Cd2Bi2O7 (space group C2/m) / PBE / mean Bi-site bond distance (CN = 4) 2.049 Å
AlCu2Co (space group R-3m) / PET-OMat-S (machine-learned potential) / incompressibility 139 GPa